Task: estimate the r²SCAN+U result for FeCoLaCaO6 (space group Pc, no. 7).
Answer: volume 11.1 Å³ per atom

Task: estimate the r²SCAN result for MgTi2Fe8Ga (space group R3m).
Answer: log moment slope with log volume 1.61 and hydrostatic bulk modulus 112 GPa